Calculated properties

CdGaCrF5 (#47) by r2SCAN+U → ΔEf -2.21 eV/atom
LiCoF4 (#14) by r2SCAN+U → ΔEf -2.52 eV/atom
NaLiSiS3 (#33) by r2SCAN+rVV10 → ΔEf -1.17 eV/atom
BaCr2As2 (#139) by r2SCAN meta-GGA → ΔEf -0.74 eV/atom
CsZn3AlSe5 (#17) by r2SCAN+rVV10 → ΔEf -1.00 eV/atom
KLaSe2 (#166) by r2SCAN+rVV10 → ΔEf -2.10 eV/atom
cobalt trifluoride (CoF3) (#140) by HSE06 hybrid DFT → ΔEf -2.25 eV/atom [experiment: CoF3 (R-3c): formation enthalpy = -790 kJ/mol, or -2.05 eV/atom (298 K)]
SrY2Al2O7 (#139) by r2SCAN meta-GGA → ΔEf -3.55 eV/atom
Cs2VBr4 (Imma) by r2SCAN+U → ΔEf -1.67 eV/atom
ScTi3C4 (#221) by GGA-PBE → ΔEf -0.63 eV/atom
Sr2CrN3 (#2) by r2SCAN meta-GGA → ΔEf -1.09 eV/atom
LaRu4AlGe3 (#107) by r2SCAN meta-GGA → ΔEf -0.58 eV/atom
C5H2NBrCl4 (#1) by r2SCAN+D4 → ΔEf -0.04 eV/atom
CsBeVS4 (#82) by r2SCAN+rVV10 → ΔEf -1.20 eV/atom
Yb2Be2NiSi2O10 (#14) by r2SCAN+U → ΔEf -3.07 eV/atom
SrScCl5 (C2/c) by r2SCAN meta-GGA → ΔEf -2.56 eV/atom
Ba4SnTeS4 (#31) by r2SCAN meta-GGA → ΔEf -1.98 eV/atom
Hf2Pt3Al3 (#194) by GGA-PBE → ΔEf -0.78 eV/atom
ScZr2Br2Cl5 (P1) by r2SCAN+rVV10 → ΔEf -2.07 eV/atom
niobium monoboride (NbB) (#141) by r2SCAN meta-GGA → ΔEf -0.83 eV/atom
SiHS (Fdd2) by r2SCAN meta-GGA → ΔEf -0.36 eV/atom
ScMgPd4Si4 (P4/mmm), no spin by r2SCAN meta-GGA → ΔEf -0.67 eV/atom
cesium arsenate (Cs3AsO4) (#59) by GGA-PBE → ΔEf -1.66 eV/atom [experiment: Cs3AsO4 (phase not stated): formation enthalpy = -1668.5 kJ/mol, or -2.1616 eV/atom (298.15 K)]
GdRh3 (#166) by r2SCAN meta-GGA → ΔEf -0.56 eV/atom